First-principles data

r2SCAN run on Ir2FeGa (Fm-3m) finished: calculated band gap = 0.0 eV
HSE06 run on InTiTe2 (No. 164) finished: calculated band gap = 0.0 eV
HSE06 run on SrLa6Te8 (No. 225) finished: calculated band gap = 0.0 eV
HSE06 run on Rb5GaBr6 (No. 12) finished: calculated band gap = 4.8 eV